Computed values

Calculations on FeV3O8 [P1] with derived from displacements and Berry phases for the dielectric response (r2SCAN+U) yield a mean infrared-active phonon frequency of 228 cm⁻¹.
With derived from displacements and Berry phases for the dielectric response (r2SCAN+U), we obtain for MnV5O12 [C2] a mean infrared-active phonon frequency of 97 cm⁻¹.
Calculations on TlGdTi2O6 [Cmc21] with derived from displacements and Berry phases for the dielectric response (r2SCAN) yield a mean infrared-active phonon frequency of 197 cm⁻¹.
Calculations on Fe2TiO5 [C2/c] with derived from displacements and Berry phases for the dielectric response (r2SCAN+U) yield a mean infrared-active phonon frequency of 143 cm⁻¹.